SnGe3(11-20) (space group R3m), H-passivated thin film, t = 8.3 Å by r2SCAN -> theoretical VBM–CBM gap 1.0 eV
TiAu2Zn2(1 1 0) (space group Cmcm), 8.2 Å thick by HSE06 -> theoretical VBM–CBM gap 0.0 eV
K2TiBr4I2 (space group C2/m), (001) surface, 18.7 Å film by rev-vdW-DF2 -> theoretical VBM–CBM gap 1.3 eV
GaGe2Sb(1 1 0) (space group I-42d), 4.2 Å thick by LDA (remark: doubtful: the gap is so narrow that the bands may be crossed or inverted) -> theoretical VBM–CBM gap 0.1 eV